silicon dioxide, knocked-on silicon atom, α-quartz structure, bonded to 4 O, 180-atom cell at 0 K, kicked about 3° off [11-20], 56° from pointing at a bonded neighbour, on a line that passes 0.3 Å from the Si atom 4.9 Å ahead, one trajectory after a recoil of 35.7 eV
functional: r2SCAN molecular dynamics
kinetic energy of the struck atom (at 37.46 fs): 3.17 eV
kinetic energy of the struck atom (at 54.99 fs): 0.53 eV
kinetic energy of the struck atom (at 83.77 fs): 0.31 eV
kinetic energy of the struck atom (at 124.93 fs): 0.08 eV
kinetic energy of the struck atom (at 185.52 fs): 0.84 eV
kinetic energy of the struck atom (at 277.55 fs): 1.56 eV

disilicon dinitride oxide, knocked-on nitrogen atom, sinoite structure, axes c < b < a, bonded to 3 Si, 200-atom cell at 0 K, kicked about 3° off [010], 26° from pointing at a bonded neighbour, on a line that passes 0.6 Å from the N atom 2.8 Å ahead, one trajectory after a recoil of 27.1 eV
functional: r2SCAN molecular dynamics
kinetic energy of the struck atom (at 2.33 fs): 22.22 eV
kinetic energy of the struck atom (at 3.51 fs): 15.79 eV
kinetic energy of the struck atom (at 5.45 fs): 9.04 eV
kinetic energy of the struck atom (at 8.03 fs): 10.22 eV
kinetic energy of the struck atom (at 11.82 fs): 7.42 eV
kinetic energy of the struck atom (at 17.12 fs): 5.21 eV

BN, recoiling B atom, hexagonal BN structure, bonded to 3 N, 192-atom cell at 0 K, at r2SCAN+rVV10's lattice, kicked about 3° off [11-20], 33° from pointing at a bonded neighbour, on a line that passes 0.1 Å from the B atom 2.5 Å ahead, one trajectory after a recoil of 81 eV
functional: r2SCAN molecular dynamics
kinetic energy of the struck atom (at 257.54 fs): 0.58 eV

IGZO, knocked-on oxygen atom, layered, Ga/Zn-ordered structure, axes b < a < c, bonded to 2 Ga and 2 Zn, 182-atom cell at 0 K, kicked about 3° off the line of one of its bonds, towards that neighbour, 3° from pointing at a bonded neighbour, 82° from the c axis, on a line that passes 0.1 Å from the Ga atom 1.9 Å ahead, one trajectory after a recoil of 35.7 eV
functional: r2SCAN molecular dynamics
remark: may be off, as a trajectory didn't conserve energy well
kinetic energy of the struck atom (at 2.71 fs): 28.06 eV
kinetic energy of the struck atom (at 3.82 fs): 16.27 eV
kinetic energy of the struck atom (at 5.68 fs): 0.30 eV
kinetic energy of the struck atom (at 8.64 fs): 13.91 eV
kinetic energy of the struck atom (at 12.76 fs): 15.83 eV
kinetic energy of the struck atom (at 18.51 fs): 12.61 eV

InGaAs2, recoiling As atom, CuAu-ordered zinc blende structure, bonded to 2 Ga and 2 In, 144-atom cell at 0 K, kicked about 3° off [111], 70° from pointing at a bonded neighbour, on a line that passes 2.2 Å from the As atom 3.3 Å ahead, one trajectory after a recoil of 9.95 eV
functional: r2SCAN molecular dynamics
kinetic energy of the struck atom (at 60.95 fs): 2.37 eV
kinetic energy of the struck atom (at 90.76 fs): 0.58 eV
kinetic energy of the struck atom (at 135.76 fs): 0.10 eV
kinetic energy of the struck atom (at 203.26 fs): 0.02 eV
kinetic energy of the struck atom (at 300.76 fs): 0.02 eV

tungsten disulphide, knocked-on tungsten atom, 2H polytype, bonded to 6 S, 150-atom cell at 0 K, at r2SCAN+rVV10's lattice, kicked along [-1 0.52 0.48 0.11], 36° from pointing at a bonded neighbour, on a line that passes 0.9 Å from the W atom 3.0 Å ahead, one trajectory after a recoil of 35.7 eV
functional: r2SCAN molecular dynamics
kinetic energy of the struck atom (at 1056.52 fs): 0.25 eV